Simulation summary

- 2H-aluminum nitride, substitutional Zn on the Al site neighboring an Al monovacancy, charge -1, spin 3/2, about Cs symmetry, nucleus: N with 3 Al at 1.86 to 1.89 Å, 3.49 Å from the atom with the most spin, mean of 2 alike: PBEsol on HSE06 geometries ¹⁴N isotropic hyperfine coupling constant 7.03 MHz, axial part b of the ¹⁴N hyperfine interaction (A∥ = a_iso + 2b) 9.56 MHz, ¹⁴N nuclear quadrupole coupling constant 4.10 MHz, integrated spin magnetization in the atom's Voronoi volume 0.641 electrons
- zinc-blende boron nitride, substitutional Co on the B site, charge -1, spin 3/2, about Td symmetry, nucleus: N with 3 B at 1.50 Å and 1 Co at 1.82 Å, 1.82 Å from the atom with the most spin, mean of 4 alike: DD-PBE0 on HSE06 geometries ¹⁴N isotropic hyperfine coupling constant 1.70 MHz, axial part b of the ¹⁴N hyperfine interaction (A∥ = a_iso + 2b) 1.64 MHz, ¹⁴N nuclear quadrupole coupling constant -2.15 MHz, integrated spin magnetization in the atom's Voronoi volume 0.087 electrons
- wurtzite gallium nitride (space group P63mc), substitutional Ag on the Ga site, charge -1, spin 1/2, about C3v symmetry, nucleus: N with 3 Ga at 1.92 to 1.93 Å and 1 Ag at 2.14 Å, with the most spin: DD-PBE0 on HSE06 geometries ¹⁴N isotropic hyperfine coupling constant 29.3 MHz, axial part b of the ¹⁴N hyperfine interaction (A∥ = a_iso + 2b) 19.4 MHz, ¹⁴N nuclear quadrupole coupling constant 2.09 MHz, integrated spin magnetization in the atom's Voronoi volume 0.388 electrons